At the r2SCAN level, cleavage on the (001) plane of VAl3 (space group I4/mmm) (D022 structure, cut between atomic planes 2.06 Å apart, with Al outermost on one side and V and Al on the other) (remark: r2SCAN probably overstates the clean faces' magnetism) shows a rigid-body separation energy E_sep at a crack opening of 1.05 Å of 2.402 J/m^2, a rigid-body separation energy E_sep at a crack opening of 1.4 Å of 3.112 J/m^2, a rigid-body separation energy E_sep at a crack opening of 1.9 Å of 3.766 J/m^2, a rigid-body separation energy E_sep at a crack opening of 2.6 Å of 4.174 J/m^2, a rigid-body separation energy E_sep at a crack opening of 3.6 Å of 4.347 J/m^2 and an ideal work of separation (rigid, fully separated) of 4.396 J/m^2.

At the r2SCAN level, cleavage on the (210) plane of Al (space group Fm-3m) (cut between atomic planes 0.89 Å apart) shows a rigid-body separation energy E_sep at a crack opening of 0.15 Å of 0.063 J/m^2, a rigid-body separation energy E_sep at a crack opening of 0.3 Å of 0.213 J/m^2, a rigid-body separation energy E_sep at a crack opening of 0.45 Å of 0.410 J/m^2, a rigid-body separation energy E_sep at a crack opening of 0.6 Å of 0.626 J/m^2, a rigid-body separation energy E_sep at a crack opening of 0.8 Å of 0.911 J/m^2 and a rigid-body separation energy E_sep at a crack opening of 1.05 Å of 1.224 J/m^2.

According to r2SCAN+rVV10, cleavage on the (0001) plane of Sb2Te3 (space group R-3m) (tetradymite structure, cut between atomic planes 2.98 Å apart, with Te outermost on both sides) has a rigid-body separation energy E_sep at a crack opening of 0.15 Å of 0.004 J/m^2, a rigid-body separation energy E_sep at a crack opening of 0.3 Å of 0.014 J/m^2, a rigid-body separation energy E_sep at a crack opening of 0.45 Å of 0.028 J/m^2, a rigid-body separation energy E_sep at a crack opening of 0.6 Å of 0.046 J/m^2, a rigid-body separation energy E_sep at a crack opening of 0.8 Å of 0.071 J/m^2 and a rigid-body separation energy E_sep at a crack opening of 0.96 Å of 0.092 J/m^2.

At the PBEsol level, cleavage along a (110) plane doped with Sb at Fe sites in iron (space group Im-3m) (1 Sb per 4 primitive in-plane unit cells (planar density 4.55 × 10¹⁴ cm⁻²), electrically neutral cell, fracture plane between layers initially 1.97 Å apart) shows a rigid-body separation energy E_sep at a crack opening of 2.2 Å of 4.195 J/m^2 and an ideal work of separation (rigid, fully separated) of 4.575 J/m^2.

According to r2SCAN, mode I cleavage on (10-10) in beryllium (space group P6_3/mmc) (cut across the 1.31 Å interlayer gap) has a rigid-body separation energy E_sep at a crack opening of 0.15 Å of 0.153 J/m^2, a rigid-body separation energy E_sep at a crack opening of 0.3 Å of 0.528 J/m^2, a rigid-body separation energy E_sep at a crack opening of 0.45 Å of 1.013 J/m^2, a rigid-body separation energy E_sep at a crack opening of 0.54 Å of 1.323 J/m^2, a rigid-body separation energy E_sep at a crack opening of 0.6 Å of 1.531 J/m^2 and a rigid-body separation energy E_sep at a crack opening of 0.8 Å of 2.188 J/m^2.

According to r2SCAN, mode I cleavage on (110) in silicon carbide (space group F-43m) (separated between two adjacent mixed Si–C layers, originally 1.54 Å apart) has a rigid-body separation energy E_sep at a crack opening of 0.15 Å of 0.258 J/m^2, a rigid-body separation energy E_sep at a crack opening of 0.3 Å of 0.873 J/m^2, a rigid-body separation energy E_sep at a crack opening of 0.45 Å of 1.668 J/m^2, a rigid-body separation energy E_sep at a crack opening of 0.6 Å of 2.529 J/m^2, a rigid-body separation energy E_sep at a crack opening of 0.8 Å of 3.660 J/m^2 and a rigid-body separation energy E_sep at a crack opening of 1.05 Å of 4.919 J/m^2.

According to r2SCAN+rVV10, mode I cleavage on (10-10) in carbon (space group P6_3/mmc) (layered graphitic form, each fracture surface keeping part of the same atomic plane) (remark: r2SCAN probably overstates the clean faces' magnetism; this cut was chosen for its relaxed work, and a flat one may break fewer bonds) has a rigid-body separation energy E_sep at a crack opening of 1.4 Å of 10.661 J/m^2, a rigid-body separation energy E_sep at a crack opening of 1.9 Å of 11.339 J/m^2, a rigid-body separation energy E_sep at a crack opening of 2.6 Å of 11.637 J/m^2, a rigid-body separation energy E_sep at a crack opening of 3.6 Å of 11.764 J/m^2 and an ideal work of separation (rigid, fully separated) of 11.852 J/m^2.

At the r2SCAN level, cleavage along a (100) plane doped with Sb at Cu sites in copper (space group Fm-3m) (1 Sb per 4 primitive in-plane unit cells (planar density 3.92 × 10¹⁴ cm⁻²), electrically neutral cell, fracture plane between layers initially 1.79 Å apart) shows a rigid-body separation energy E_sep at a crack opening of 2.2 Å of 2.357 J/m^2 and an ideal work of separation (rigid, fully separated) of 2.603 J/m^2.

At the r2SCAN level, mode I cleavage on (100) in tantalum trialuminide (space group I4/mmm) (D022 structure, cut between atomic planes 1.92 Å apart, with Ta and Al outermost on both sides) shows a rigid-body separation energy E_sep at a crack opening of 1.05 Å of 2.663 J/m^2, a rigid-body separation energy E_sep at a crack opening of 1.4 Å of 3.418 J/m^2, a rigid-body separation energy E_sep at a crack opening of 1.9 Å of 3.967 J/m^2, a rigid-body separation energy E_sep at a crack opening of 2.6 Å of 4.225 J/m^2, a rigid-body separation energy E_sep at a crack opening of 3.6 Å of 4.362 J/m^2 and an ideal work of separation (rigid, fully separated) of 4.419 J/m^2.

According to r2SCAN, cleavage along a (111) plane doped with Al at Si sites in silicon (space group Fd-3m) (1 Al per 4 primitive in-plane unit cells (planar density 1.95 × 10¹⁴ cm⁻²), electrically neutral cell, fracture plane between layers initially 2.36 Å apart) has a rigid-body separation energy E_sep at a crack opening of 0.25 Å of 0.236 J/m^2, a rigid-body separation energy E_sep at a crack opening of 0.45 Å of 0.609 J/m^2, a rigid-body separation energy E_sep at a crack opening of 0.6 Å of 0.921 J/m^2, a rigid-body separation energy E_sep at a crack opening of 0.65 Å of 1.026 J/m^2, a rigid-body separation energy E_sep at a crack opening of 0.9 Å of 1.535 J/m^2 and a rigid-body separation energy E_sep at a crack opening of 1.4 Å of 2.374 J/m^2.

At the r2SCAN level, cleavage along a (0001) plane doped with Al at Ru sites in ruthenium metal (space group P6_3/mmc) (1 Al per 4 primitive in-plane unit cells (planar density 3.95 × 10¹⁴ cm⁻²), electrically neutral cell, fracture plane between layers initially 2.13 Å apart) shows a rigid-body separation energy E_sep at a crack opening of 0.25 Å of 0.444 J/m^2, a rigid-body separation energy E_sep at a crack opening of 0.45 Å of 1.120 J/m^2, a rigid-body separation energy E_sep at a crack opening of 0.53 Å of 1.407 J/m^2, a rigid-body separation energy E_sep at a crack opening of 0.65 Å of 1.836 J/m^2, a rigid-body separation energy E_sep at a crack opening of 0.9 Å of 2.672 J/m^2 and a rigid-body separation energy E_sep at a crack opening of 1.4 Å of 3.915 J/m^2.

At the r2SCAN level, mode I cleavage on (10-10) in tantalum mononitride (space group P-6m2) (WC-type, cleaved between atomic layers 1.70 Å apart to give N- and Ta-terminated surfaces) shows a rigid-body separation energy E_sep at a crack opening of 1.05 Å of 5.224 J/m^2, a rigid-body separation energy E_sep at a crack opening of 1.4 Å of 6.220 J/m^2, a rigid-body separation energy E_sep at a crack opening of 1.9 Å of 6.671 J/m^2, a rigid-body separation energy E_sep at a crack opening of 2.6 Å of 6.826 J/m^2, a rigid-body separation energy E_sep at a crack opening of 3.6 Å of 6.908 J/m^2 and an ideal work of separation (rigid, fully separated) of 6.956 J/m^2.

At the r2SCAN level, mode I cleavage on (103) in tungsten disilicide (space group I4/mmm) (C11b, W–Si/W–Si cleavage, interplanar distance 2.00 Å at the cut) shows a rigid-body separation energy E_sep at a crack opening of 1.05 Å of 3.842 J/m^2, a rigid-body separation energy E_sep at a crack opening of 1.4 Å of 4.630 J/m^2, a rigid-body separation energy E_sep at a crack opening of 1.9 Å of 5.098 J/m^2, a rigid-body separation energy E_sep at a crack opening of 2.6 Å of 5.331 J/m^2, a rigid-body separation energy E_sep at a crack opening of 3.6 Å of 5.445 J/m^2 and an ideal work of separation (rigid, fully separated) of 5.491 J/m^2.

According to r2SCAN, cleavage on the (210) plane of RuAl (space group Pm-3m) (cut between atomic planes 0.67 Å apart, with Ru outermost on one side and Al on the other) (remark: r2SCAN probably overstates the clean faces' magnetism) has a rigid-body separation energy E_sep at a crack opening of 1.4 Å of 3.893 J/m^2, a rigid-body separation energy E_sep at a crack opening of 1.9 Å of 4.711 J/m^2, a rigid-body separation energy E_sep at a crack opening of 2.6 Å of 5.301 J/m^2, a rigid-body separation energy E_sep at a crack opening of 3.6 Å of 5.608 J/m^2 and an ideal work of separation (rigid, fully separated) of 5.708 J/m^2.

According to r2SCAN, cleavage on the (111) plane of Al3Sc (space group Pm-3m) (L12 structure, cut between atomic planes 2.36 Å apart, with Al and Sc outermost on both sides) has a rigid-body separation energy E_sep at a crack opening of 0.15 Å of 0.073 J/m^2, a rigid-body separation energy E_sep at a crack opening of 0.3 Å of 0.263 J/m^2, a rigid-body separation energy E_sep at a crack opening of 0.45 Å of 0.517 J/m^2, a rigid-body separation energy E_sep at a crack opening of 0.6 Å of 0.799 J/m^2, a rigid-body separation energy E_sep at a crack opening of 0.8 Å of 1.172 J/m^2 and a rigid-body separation energy E_sep at a crack opening of 1.05 Å of 1.588 J/m^2.

According to r2SCAN, mode I cleavage on (110) in boron nitride (space group F-43m) (separated between two adjacent mixed B–N layers, originally 1.28 Å apart) has a rigid-body separation energy E_sep at a crack opening of 0.15 Å of 0.479 J/m^2, a rigid-body separation energy E_sep at a crack opening of 0.3 Å of 1.569 J/m^2, a rigid-body separation energy E_sep at a crack opening of 0.45 Å of 2.896 J/m^2, a rigid-body separation energy E_sep at a crack opening of 0.6 Å of 4.234 J/m^2, a rigid-body separation energy E_sep at a crack opening of 0.8 Å of 5.818 J/m^2 and a rigid-body separation energy E_sep at a crack opening of 1.05 Å of 7.312 J/m^2.

At the r2SCAN level, cleavage on the (110) plane of Ag (space group Fm-3m) (cut between atomic planes 1.45 Å apart) shows a rigid-body separation energy E_sep at a crack opening of 0.15 Å of 0.056 J/m^2, a rigid-body separation energy E_sep at a crack opening of 0.3 Å of 0.186 J/m^2, a rigid-body separation energy E_sep at a crack opening of 0.45 Å of 0.352 J/m^2, a rigid-body separation energy E_sep at a crack opening of 0.6 Å of 0.534 J/m^2, a rigid-body separation energy E_sep at a crack opening of 0.8 Å of 0.778 J/m^2 and a rigid-body separation energy E_sep at a crack opening of 1.05 Å of 1.062 J/m^2.

At the PBEsol level, cleavage along a (0001) plane doped with Fe at Co sites in cobalt (space group P6_3/mmc) (1 Fe per 4 primitive in-plane unit cells (planar density 4.78 × 10¹⁴ cm⁻²), electrically neutral cell, fracture plane between layers initially 1.98 Å apart) shows a rigid-body separation energy E_sep at a crack opening of 2.2 Å of 4.736 J/m^2 and an ideal work of separation (rigid, fully separated) of 5.108 J/m^2.

According to r2SCAN, mode I cleavage on (111) in cobalt disilicide (space group Fm-3m) (C1 (fluorite) structure, split across an interplanar gap of 1.53 Å, exposing silicon on each side) has a rigid-body separation energy E_sep at a crack opening of 0.15 Å of 0.166 J/m^2, a rigid-body separation energy E_sep at a crack opening of 0.3 Å of 0.543 J/m^2, a rigid-body separation energy E_sep at a crack opening of 0.45 Å of 1.004 J/m^2, a rigid-body separation energy E_sep at a crack opening of 0.6 Å of 1.466 J/m^2, a rigid-body separation energy E_sep at a crack opening of 0.8 Å of 2.018 J/m^2 and a rigid-body separation energy E_sep at a crack opening of 1.05 Å of 2.556 J/m^2.

According to r2SCAN, mode I cleavage on (110) in metallic rhodium (space group Fm-3m) (cut across the 1.34 Å interlayer gap) (remark: r2SCAN probably overstates the clean faces' magnetism) has a rigid-body separation energy E_sep at a crack opening of 0.15 Å of 0.160 J/m^2, a rigid-body separation energy E_sep at a crack opening of 0.3 Å of 0.535 J/m^2, a rigid-body separation energy E_sep at a crack opening of 0.45 Å of 1.010 J/m^2, a rigid-body separation energy E_sep at a crack opening of 0.55 Å of 1.345 J/m^2, a rigid-body separation energy E_sep at a crack opening of 0.6 Å of 1.514 J/m^2 and a rigid-body separation energy E_sep at a crack opening of 0.8 Å of 2.169 J/m^2.